First-principles data

Compound & Space group & Case & Method & Remark & Calculated lowest direct band-gap energy E$_{dir}$ [eV] \\
\hline
Cu$_{2}$O$_{5}$Sr$_{2}$ & Pbam & - & HSEsol & doubtful & 0.745 \\
chalcopyrite magnesium germanium diarsenide & - & biaxial ε$_{∥}$ = -1.2%, (100) plane & PBE0-1/3 & - & 2.688 \\